Simulation summary

LaBiO4 (I41/a) | DFT-PBEsol (remark: doubtful) | hole mass (harmonic mean over directions) 2.926 m_e
Al6P2AsSb3 (P3m1) | HISS | computed smallest direct gap 1.267 eV | hole mass (harmonic mean over directions) 0.295 m_e
AlAu3 (Pm-3m) | DFT-PBEsol | density of states within about 0.2 eV of the Fermi level 0.324 states/eV per atom | mean Fermi velocity 10.80 10⁵ m/s
Ir3Al5 (P2/m), on the lattice of Ag3Al5 | vdW-DF2 | computed band gap 0.00 eV
PbGe4 (R3m) | DFT-r2SCAN | density 6.271 g/cm³ | mean distance to the nearest neighbour 2.531 Å | lattice constant a 4.190 Å | lattice constant c 52.02 Å | mean distance from the Pb site to its 4 nearest neighbours 2.675 Å
Na2HgTe2 (I4/mmm) | DFT (LDA) (remark: without LO-TO splitting) | highest zone-center phonon 224 cm-1
HfZr2Co3Ni3Ga3 (Imm2) | DFT-PBEsol | density of states within about 0.4 eV of the Fermi level 0.831 states/eV per atom | spin polarisation near the Fermi level -2.85 % | largest spin moment on one atom 0.232 μB | energy of mixing from HfCoNiGa and ZrCoNiGa in the F-43m structure 0.122 meV/atom
WMoPt4 (P4/mmm), +1.6% uniaxial strain along [001] | DFT-r2SCAN (remark: doubtful) | energy relative to the unstrained cell 3.570 meV/atom
SiC2As4 (Pn-3m) | DFT-PBEsol (remark: without LO-TO splitting) | highest zone-center phonon 1016 cm-1
MnFeNi4Cu2N2 (I4/mmm) | r2SCAN+rVV10 (remark: not the ground state) | formation energy -0.12 eV/atom
Ag2CdGeS4 (I-42m), -2% [100] uniaxial strain | DFT-PBEsol | lowest optical phonon at the zone centre (negative if imaginary) 35.00 cm⁻¹
Li2ZnSiS4 (Pmn21) | DFT-r2SCAN (remark: doubtful) | hole mass (harmonic mean over directions) 1.317 m_e